Computed values

We ran MS-PBEl on a film with its surfaces parallel to the (001) planes of Mg-Sc-Ni compound MgScNi (~8 Å thick, indexed on the ordered crystal's axes, outermost Mg replaced by Cd) and found that its work function is 3.58 eV.
We ran rVV10 on a (010) slab of Sc-Cu compound Sc3Cu [#71] (9.5 Å thin film) and found that its work function is 3.55 eV.
We ran r2SCAN+SOC on the (110) surface of TiNb2CN2 [I4/mmm] (8.7 Å film) and found that its work function is 3.03 eV.
When a (100) slab of Ni-Al compound Ni7Al [#139] (7.0 Å thin film) is calculated with PBEsol, the work function is 4.94 eV.
We ran PBEsol on the (110) surface of ScSbSe [P4/nmm] (13.4 Å film) and found that its work function is 3.91 eV.
We ran HSE06 on a (110) film of Sr4Ca3 (about 10 Å thick ({110} on the underlying cubic axes)) and found that its work function is 2.60 eV.
We ran HSE06 on a (100) slab of Zr-Mo compound ZrMo4 [#87] (7.2 Å thin film) and found that its work function is 4.35 eV.
When a (100) slab of La-Au-Ag compound LaAu2Ag2 [#139] (10.0 Å thin film) is calculated with optB88-vdW, the work function is 3.59 eV.
We ran PBEsol on a (101) slab of Mg-Ga-Sn compound Mg4GaSn [#123] (11.4 Å thin film) and found that its work function is 3.70 eV.
We ran r2SCAN on the (110) surface of TaNb2Al9 [C2/m] (10.5 Å film) and found that its work function is 3.99 eV.
When a (11-20) slab of Ir-Cu-Al compound IrCu3Al6 [#156] (8.3 Å thin film) is calculated with r2SCAN, the work function is 4.72 eV.
We ran r2SCAN on a (10-10) slab of Ti-Cu-Al compound Ti2Cu3Al [#194] (12.8 Å thin film) and found that its work function is 3.96 eV.
We ran PBEsol on the (100) surface of CaRh2Al2 [P4/mbm] (3.7 Å film) and found that its work function is 4.28 eV.
We ran v2-sregTM on a (110) slab of Ti-Ta-Al compound Ti4TaAl5 [#10] (5.2 Å thin film) and found that its work function is 3.83 eV.
When a (100) slab of Ca-Mg-Ni compound Ca2MgNi2 [#71] (10.3 Å thin film) is calculated with WC, the work function is 2.41 eV.
We ran r2SCAN+D3(BJ) on a 2D form of ReMo4S8Se2 [#8] (2 layers thick) and found that its work function is 4.17 eV.
When a (100) slab of Sc-Zr-In compound ScZrIn [#107] (6.6 Å thin film) is calculated with PBEsol, the work function is 3.46 eV.
We ran r2SCAN on a (110) slab of Zr-In-Sn compound ZrInSn2 [#123] (10.9 Å thin film) and found that its work function is 4.10 eV.
When a (010) slab of Sr-Ca compound Sr5Ca [#59] (18.7 Å thin film) is calculated with PBEsol, the work function is 2.58 eV.
We ran PBEsol on a (101) slab of Ta-Nb compound TaNb9 [#123] (12.8 Å thin film) and found that its work function is 3.74 eV.
We ran WC on a neutral Hf vacancy (site 2 of 2) in a sheet of Hf3TiSe8 (36-atom cell) and found that its work function is 6.04 eV.
We ran HSE06 on a (11-20) slab of tantalum tin selenide (TaSnSe2) [#187] (8.5 Å thin film) and found that its work function is 4.21 eV.
We ran MS-B86bl on a film with its surfaces parallel to the (010) planes of Cr2O3 (chromium sesquioxide) (≈8 Å thick, Cr → V substitution at the outermost Cr sites) and found that its work function is 4.01 eV.
When a (110) slab of Zr-Nb-Rh compound Zr2NbRh [#123] (11.6 Å thin film) is calculated with r2SCAN+SOC, the work function is 3.98 eV.
We ran mTASK on a (100) slab of beta-platinic oxide [#58] (11.2 Å thin film) and found that its work function is 6.54 eV.
When a (110) slab of Ti-Co-Zn compound Ti4CoZn3 [#123] (6.4 Å thin film) is calculated with HSEsol (remark: doubtful), the work function is 4.09 eV.
When the (100) surface of CaHf2Ir2 [I4/mmm] (4.4 Å film) is calculated with PBEsol, the work function is 3.39 eV.
When a (100) slab of La-Sc-Ga compound LaSc2Ga2 [#139] (4.4 Å thin film) is calculated with HSE06, the work function is 2.71 eV.
When a film with its surfaces parallel to the (10-11) planes of Al (aluminium) (≈11 Å thick, Al → Cu substitution at the outermost Al sites) is calculated with HSE06, the work function is 4.31 eV.
When a film with its surfaces parallel to the (001) planes of La-Ag-Al compound La3Ag2Al4 (~8 Å thick, indexed on the ordered crystal's axes, outermost Al replaced by Zn) is calculated with HSE06, the work function is 3.00 eV.
We ran MVS on a (101) slab of Ta-Nb-Mo compound Ta4NbMo5 [#123] (9.4 Å thin film) and found that its work function is 3.86 eV.
When a (100) film of Mg4Pt2Ga3 (about 14 Å thick (on the ordered crystal's own axes)) is calculated with SCAN+rVV10, the work function is 3.24 eV.